DFT results

CuZnHgBSe4 (space group I-4), +1% uniaxial strain along [100], other dimensions held
functional: r²SCAN
hole effective mass (harmonic mean over directions): 0.291 mₑ
ΔE vs. the undeformed cell: 0.657 meV atom⁻¹
uniaxial tensile stress (negative in compression): 1.046 GPa

Cs5AuO2Te (space group P4/mmm), -0.75% [001] uniaxial strain
functional: GGA-PBEsol
remark: doubtful
hole effective mass (harmonic mean over directions): 1.651 mₑ

RbVCl6 (space group C2/m)
functional: GGA-PBEsol
remark: doubtful
hole effective mass (harmonic mean over directions): 1.488 mₑ

Xe (space group Im-3m), at 2 GPa
functional: optB86b-vdW
remark: doubtful
hole effective mass (harmonic mean over directions): 0.936 mₑ